First-principles data

We ran optB88-vdW on rev-vdW-DF2 geometries on an ordered monolayer of the thiol C18H38S (R-SH → RS* + ½ H2, R = octadecyl) on bare Re(0001) surface (remark: not checked against measurements; a small difference, which magnifies errors) and found that its reaction energy per added molecule (on going from 3.81 to 4.36 per nm², negative if favourable) is -4.1 eV and its reaction energy per added molecule (on going from 4.36 to 5.08 per nm², negative if favourable) is -2.3 eV.
We ran r²SCAN+rVV10 on rev-vdW-DF2 geometries on an ordered monolayer of the phosphonic acid C8H19O3P (R-PO(OH)2 → RPO3H* + ½ H2, R = octyl) on bare Pd(111) surface (remark: not checked against measurements; r2SCAN+rVV10's magnetism here may be an artefact; a small difference, which magnifies errors) and found that its reaction energy per added molecule (on going from 4.36 to 5.09 per nm², negative if favourable) is -1.2 eV.
We ran BEEF-vdW on rev-vdW-DF2 geometries on an ordered monolayer of the thiol C7H8S (R-SH → RS* + ½ H2, R = benzyl) on bare NiAl(110) (remark: not checked against measurements; a small difference, which magnifies errors) and found that its reaction energy per added molecule (on going from 3.46 to 4.33 per nm², negative if favourable) is -1.0 eV.
We ran BEEF-vdW on rev-vdW-DF2 geometries on an ordered monolayer of the amine C18H39N (R-NH2 → RNH2*, R = octadecyl) on bare rutile TiO2(110) (remark: not checked against measurements; sensitive to the slab's thickness; a small difference, which magnifies errors) and found that its reaction energy per added molecule (on going from 2.61 to 3.49 per nm², negative if favourable) is -0.8 eV.